compound	symmetry	system	method	remark	result
MoO2I2 on the (321) surface of molybdenum precovered with 7.2 CH3 species per nm²	-	A = 1.11 nm²	rev-vdW-DF2	the layer rearranges into a higher form than its reference, and a lower one may exist; the search may have missed a lower arrangement of the layer	q_ads (Bader) -2.02 e; adsorption-induced work function shift Δφ 0.89 eV; largest harmonic frequency of the adsorbed species 499 cm-1
monoclinic HfO2	P21/c	Fe_{i}, spin magnetic moments of 3 and 2 μB in charge states +1 and 0, respectively	HISS	such values missed their lab check	E(q = +1, R_eq of q = 0) − E(q = +1, R_eq of q = +1) 1.37 eV
reaction Ru(CH2CHCHCH2)(PhEt)(g) + 4 CH3CH2OH(g) → Ru(s) + 4 CH3CHO(g) + 6 C2H4(g)	-	PhEt: ethylbenzene	r2SCAN+rVV10//rev-vdW-DF2	this method missed its lab check, putting depositions too far uphill	electronic reaction energy ΔE_r 5.20 eV; free energy change of the reaction at 200 °C, 1 bar of each gas 0.39 eV; free energy change of the reaction at 300 °C, 1 bar of each gas -0.47 eV; free energy change of the reaction at 400 °C, 1 bar of each gas -1.33 eV
TS for N penetration into the Al/Ru-terminated RuAl(110) surface	-	N adlayer at 5.3 atoms nm⁻², 4 per cell, its weakest-bound atom between the most stable site no deeper than 2.15 Å and the most stable site 2.15–4.3 Å deep, other adatoms left on the surface	rev-vdW-DF2	-	vibrational wavenumber of N in the frozen host (lower of two modes normal to the path) 371 cm-1; wavenumber ν̃ of the higher of two localised N modes across the path in a static lattice 752 cm-1
V_O+2H near the interface of a-HfO2 on a-SiO2 (model 2)	-	d_int = 1.0 Å (in a-HfO2, from interface #1)	r2SCAN meta-GGA	one site in one model; the same calculation in HSE06 missed its lab check	trap energy E_T − E_V for the +2/0 transition, with respect to the a-HfO2 valence band 2.38 eV
short-circuited TiN(111)/Hf0.5Zr0.5O2(001)/TiN(111) capacitor with a polar Pca2_1 film and Ti-terminated electrodes	-	8 cation planes thick, ordered alloy, rock-salt TiN strained to fit the film, abrupt single-domain model, polarization counted from cubic fluorite, with 1/2 O removed and 1/2 F added for each outermost cation at its top interface, polarized away from the top interface	PBEsol on r2SCAN+rVV10 geometries	not checked against measurements; the film became distorted at an interface; the reference film became distorted at an interface; includes any change in the interface's reconstruction	energy change from the stoichiometric interface (relative to O2 and F2 at 0 K, uncorrected) 0.92 eV per O replaced
SiO2/4H-SiC structure (polar faces) after nitridation	-	Si atom (bonded to 1 H at 1.48 Å and 3 C at 1.88 Å; bonded to the added H; 0.8 Å into the 4H-SiC from the interface at the Si face (0001) of 4H-SiC) at an O vacancy with added 2 H (charge +2; 1.3 Å into the amorphous SiO2 from the interface at the Si face (0001) of 4H-SiC) in a stack	HSE06 ΔSCF	atoms' shifts narrowly missed their lab check; one small model of the interface; the frozen core made Si's shifts 12% too large in test molecules	Si 2p CLS vs. the mean BE inside defect-free 4H-SiC 0.74 eV
C	Fd-3m	nearest-neighbor As_{C}–C_{i} pair, charge 0, spin 1/2, about Cs symmetry, nucleus: C with 3 C at 1.40 to 1.45 Å and 1 As at 1.81 Å, 1.4 Å from the atom with the most spin	r2SCAN on HSE06 geometries	its atoms moved far from the named sites; in a test radical the isotropic part was over 25% off the all-electron value	¹³C isotropic hyperfine parameter a_iso -31.0 MHz; dipolar ¹³C hyperfine coupling constant T (A∥ = a_iso + 2T) -1.22 MHz
elementary step Al(CH3)Cl2* + * → Al(CH3)Cl* + Cl* on Co(0001)	-	-	optB88-vdW//rev-vdW-DF2	this method puts whole depositions too far uphill; a bond is so stretched that an adsorbate may be little more than its pieces	Δ_rE for separately adsorbed species -0.03 eV
gaseous SiMe2(SH)	-	name: dimethyl(sulfanyl)silicon	binary-encounter-Bethe (BEB) theory on G0W0 levels//ωB97X-D3(BJ)	not checked against measurements	electron-impact TICS at 50 eV 14.2 Å²; electron-impact TICS at 70 eV 14.5 Å²; electron-impact TICS at 100 eV 13.6 Å²; electron-impact TICS at 200 eV 10.2 Å²; electron-impact TICS at 500 eV 5.76 Å²; electron-impact TICS at 1000 eV 3.43 Å²
initially bare β-Si3N4(10-10), then modified (added HF: 0.8 per nm²)	-	recoil ejection of H from the surface, H coordinated to 1 N of the surface and sitting 1.33 Å below the top atom, one run after a 4.832 eV kick straight out along the normal, lateral cell area 1.32 nm², 0 K	r2SCAN molecular dynamics	-	ΔE_pot at 1.9 fs 1.81 eV; ΔE_pot at 4.7 fs 3.80 eV; ΔE_pot at 12.92 fs 4.17 eV; ΔE_pot at 22.79 fs 4.08 eV
near-interface V_O, monoclinic ZrO2(001) on amorphous SiO2	-	0.8 Å into the monoclinic ZrO2 layer from interface 2, 2-fold coordinated by Zr	HISS	one site in one model; the same calculation in HSE06 missed its lab check	(+2/+1) charge transition level above the VBM of monoclinic ZrO2 4.34 eV; (+1/0) charge transition level above the VBM of monoclinic ZrO2 5.03 eV; (0/-1) charge transition level above the VBM of monoclinic ZrO2 5.77 eV